First-principles data

Calculations on an O atom (bonded to 2 In, 1 Ga and 1 Zn; 3.12 Å from the defect) at interstitial H (charge +1; as a hydroxyl; nearest metals Zn at 2.5 Å, In at 2.6 Å, Ga at 2.6 Å, Zn at 2.6 Å and Zn at 2.8 Å) in InGaZnO4 (amorphous, low density, 4.75 g/cm³) with HSE06 on r2SCAN geometries (remark: such values missed their lab check; a learned potential made the glass; includes a lasting rearrangement of the glass) yield a C_Q (e²qQ/h) of ¹⁷O of 3.11 MHz.

Calculations on Ti_Si at the (111) CTB in cubic Si (silicon) (space group Fd-3m, No. 227) (defect charge of 0) with r2SCAN (VASP) (remark: not checked against measurements) yield a ΔE_seg (site adjacent to the fault plane, nearest position, negative = segregation favored) of -0.028 eV and a minimum segregation energy among sites near the fault, negative if attractive of -0.042 eV.

With DFT (PBEsol), we obtain for orthorhombic Ca3Pd (space group Pnma, No. 62) (r2SCAN cell and atomic positions, with b > a > c) an average carrier speed at the Fermi level of 3.81 ×10⁵ m/s.

Calculations on the reaction CNH2* → NH2* + C* on Hf/N-terminated HfN(100) with optB88-vdW//rev-vdW-DF2 (remark: the same calculation in rev-vdW-DF2 missed its lab check; the program warned about an electronic state) yield a forward barrier Ea,fwd, referenced to the adsorbed reactant of 0.47 eV.

Calculations on a Zn atom (bonded to 4 O; 3.33 Å from the defect) at an O vacancy (charge +2; the missing O was bonded to 1 In, 1 Ga and 2 Zn; nearest metals Zn at 1.7 Å, In at 2.3 Å, Ga at 2.5 Å, Zn at 3.1 Å and Zn at 3.3 Å) in amorphous InGaZnO_x (In/Ga/Zn molar ratio 1/1/2) with r2SCAN meta-GGA (remark: such values missed their lab check; a learned potential made the glass; includes a lasting rearrangement of the glass) yield a C_Q (e²qQ/h) of ⁶⁷Zn of -33.3 MHz and an EFG asymmetry parameter η of 0.46.

With r2SCAN meta-GGA, we obtain for one excess Ir atom in methyl-terminated silicate glass (SiCOH) having 2 methyl groups per 3 Si atoms (charge state 0, averaged over the lowest-energy site in each cell) (remark: the glass is a bond-switching model) an atoms-in-molecules (AIM) charge on Ir of -0.42 e and a net spin moment of 1 μ_B.

Calculations on an isolated ZnO(0001) slab of 6 cation planes built from the P6_3mc wurtzite phase (2 H⁺ on the negative surface balanced by as many NH2⁻ on the positive surface, adsorbed in a 36 Å² (2×2) cell) with r2SCAN+rVV10 (remark: not checked against measurements) yield a surface formation energy (mean of both faces, relative to the crystal and free NH3 at 0 K) of 0.8 J m-2 and a ΔE vs. bulk WZ (P63mc) + free NH3 at 0 K of 143.8 meV per cation.

With r2SCAN meta-GGA, we obtain for O_Si at the (111) CTB in cubic SiC (silicon carbide) (space group F-43m, No. 216) (rotational twin, defect charge q = 0) a net atomic charge of O from Bader analysis, site nearest the fault plane of -0.85 e, a nearest-neighbour distance of O at the site closest to the fault plane of 1.547 Å, a Q_Bader(O), far from the fault of -0.85 e, a dNN(O) far from the fault of 1.55 Å and a relaxation volume at a bulk-like site far from the fault plane of 1.1 Å^3.